First-principles data

## ordered Sc₂AgIn₀.₅Al₀.₅ (space group R3̄m), neutral Ag on the Sc site (Ag_Sc) (next to 4 Ag, 3 Al, 1 In and 6 Sc), 32-atom simulation cell
r2SCAN+SOC results
electronic density of states near the Fermi level (within about 0.4 eV): 0.708 states/eV per atom

## Ca2MgZn4Al3 (space group C222), Si substituting for Al (5-fold site), 1 in 9
LDA results
electronic density of states near the Fermi level (within about 0.4 eV): 0.403 states/eV per atom